When a neutral vacant cobalt site (site 3 of 3) in Ti$_{3}$Nb$_{3}$Co$_{7}$ (R3m) (52-atom supercell, referenced to the pure elements) is calculated with r2SCAN (remark: doubtful), the energy of formation is 2.14 eV.

When a neutral vanadium-on-lithium antisite defect in LiVN$_{2}$ (I$\bar{4}$2d) (40-atom supercell, referenced to the pure elements) is calculated with PBEsol, the energy of formation is 0.37 eV.

We ran r2SCAN on a substitutional cadmium impurity at the scandium site in scandium monotelluride (P6$_{3}$/mmc) (1/16 substitution) and found that its a-axis lattice constant is 4.171 Å, its c-axis length is 13.70 Å, its mean dopant-site bond length (CN = 6) is 3.016 Å and its atomic volume change ΔΩ/Ω$_{0}$ is 1.544 %.

We ran r2SCAN on a neutral O vacancy (site 3 of 4) in La4RhO7 (C2/m) (36-atom cell) and found that its mean outward relaxation of the nearest neighbours around the defect is 0.211 Å and its largest atomic shift in the host crystal is 0.405 Å.

When the (110) Nb$_{5}$Mo$_{4}$Al surface (P4/mmm) (4.6 Å slab) is calculated with PBEsol, the γ$_{surf}$ is 2.59 J/m2.

We ran r2SCAN on MnCl4 (P2/c) and found that its maximum atom-resolved spin moment is 2.828 Bohr magnetons.

When a substitutional germanium impurity at the aluminum site (site 3 of 4) in GaAl$_{4}$P$_{2}$As$_{3}$ (Cm) (1/12 substitution) is calculated with OFR2 (remark: doubtful: it includes the strain energy of another functional's geometry), the energy of substitution is 2.06 eV.

We ran r²SCAN+rVV10 on a sheet of NiTa2F12 (P-1) (2 layers) and found that its magnetic moment is 0.13 μB per atom.

When Cu$_{2}$HgGeS$_{2}$Se$_{2}$ (C2) is calculated with r²SCANh, the calculated widest band gap in the vicinity of the Fermi level is 0.717 eV and the calculated HOMO-LUMO energy gap ΔE$_{HL}$ is 0.717 eV.

We ran AM05 on the (001) Au$_{2}$Cu surface (I4/mmm) (21.9 Å slab) and found that its E$_{vac}$ − E$_{F}$ is 4.88 eV.

We ran r2SCAN on Br substituting for Te (site 1 of 2) in Sc4AsTe3 (I4/mmm) (1 in 12) and found that its energy of substitution is 0.41 eV.

We ran SCAN+rVV10 on a neutral vacant tantalum site in HfTa$_{2}$Si$_{2}$ (P4/mbm) (30-atom supercell, referenced to the pure elements) (remark: doubtful: it includes the strain energy of another functional's geometry) and found that its energy of formation is 2.93 eV.

When the (100) surface of MoIr2Co (I4/mmm) (3.8 Å film) is calculated with PBEsol (remark: doubtful), the spin polarization around the Fermi energy is -7.49 %.

We ran HSE03 on rhombohedral LaCuO$_{3}$ and found that its density of states within about 0.4 eV of the Fermi energy is 0.210 states/eV per atom.

We ran TM on the (100) TiPd$_{2}$Sn surface (I4/mmm) (6.4 Å slab) and found that its E$_{vac}$ − E$_{F}$ is 4.42 eV.

We ran optPBE-vdW on In5Ga3TeSe7 (Pm) and found that its ΔE$_{f}$ is -0.50 eV/atom.

When a neutral vacant zinc site (5-fold site) in CaZn$_{2}$Sn$_{2}$ (P4/nmm) (supercell of 30 atoms) is calculated with vdW-DF2, the density of states within about 0.4 eV of the Fermi energy is 0.295 states/eV per atom.

We ran vdW-DF3-opt2 on the (010) ZrTiTe$_{3}$ surface (P2$_{1}$/m) (3.8 Å slab) and found that its E$_{vac}$ − E$_{F}$ is 4.76 eV.

We ran r2SCAN on a neutral Cd interstitial in Cd3ZnS3Se (Amm2) (32-atom cell) and found that its calculated widest band gap in the vicinity of the Fermi level is 0.533 eV and its calculated HOMO-LUMO energy gap ΔE$_{HL}$ is 0.533 eV.

We ran r²SCAN+D3(BJ) on Ti3Se2 (I4/mmm) and found that its density of states within about 0.2 eV of the Fermi energy is 0.417 states/eV per atom.

We ran PBEsol on a (10$\bar{1}$1) surface slab of Mn$_{3}$Sn$_{2}$ (around 9 angstroms thick, outermost tin swapped out for lead) (remark: doubtful) and found that its density of states within about 0.2 eV of the Fermi energy is 0.913 states/eV per atom, its spin polarization around the Fermi energy is 24.39 % and its maximum atom-resolved spin moment is 1.935 Bohr magnetons.

When ZnHfN$_{2}$ (I$\bar{4}$2d) is calculated with r2SCAN, the average electron effective mass is 0.61 m_e.

When In2Ga3AsSb4 (R3m) is calculated with PBEsol, the average volume per atom is 29.7 Å³/atom.

We ran RPA@r²SCAN on K$_{2}$TaNbO$_{6}$ (Imm2) and found that its ΔE$_{f}$ is -2.79 eV/atom.

When the (110) Y$_{5}$IrZn$_{4}$ surface (P4/mmm) (9.9 Å slab) is calculated with HSE06, the density of states within about 0.2 eV of the Fermi energy is 0.624 states/eV per atom.

When a neutral H interstitial in La6IrP2Se3 (P-1) (36-atom cell, from the pure elements) is calculated with HSE06 (remark: doubtful: it includes the strain energy of another functional's geometry), the energy of formation is -0.59 eV.

We ran HSE06 on the (001) BaCuSnSb surface (Cmcm) (12.0 Å slab) and found that its density of states within about 0.2 eV of the Fermi energy is 0.356 states/eV per atom.

We ran PBEsol on the (100) YBO$_{2}$Se surface (Cmc2$_{1}$) (8.4 Å slab) and found that its electron affinity χ is 2.54 eV.

We ran HSE06 on a substitutional germanium impurity at the ruthenium site in Ru$_{2}$Al$_{3}$ (I4/mmm) (1/10 substitution) and found that its energy of substitution is 3.07 eV.

When MgTl$_{2}$SiTe$_{4}$ (I$\bar{4}$2m) is calculated with LDA (remark: doubtful: the gap is so narrow that the bands may be inverted), the orientationally averaged effective hole mass (harmonic average) is 0.320 m_e.

When Ba$_{2}$Au$_{3}$Ge (Pmm2) is calculated with WC, the ΔE$_{f}$ is -0.66 eV/atom.

We ran PBEsol on a substitutional copper impurity at the cadmium site (site 2 of 2) in Be$_{2}$Cd$_{2}$Zn$_{3}$S$_{7}$ (Cm) (1/6 substitution) (remark: doubtful) and found that its cell spin magnetic moment is 0.222 Bohr magnetons and its maximum atom-resolved spin moment is 0.086 Bohr magnetons.